DFT results

crystal	space group	case	method	calculated energy gap [eV]
Ag2Cu5	I4/mmm	-	PBEsol	0.0
Ga2N4SnZn	Pmm2	-	M06-SX	1.4
ordered Cd0.6Zn0.4S	-	thin (100)-oriented layer, around 8 Å thick, {110} surface in the parent cubic setting, substitutional Se on the outermost S sites	HSE06	2.7
manganese hexafluorotitanate	Fm-3m	(001) surface plane, 4.0 Å thick film	HSE06	4.3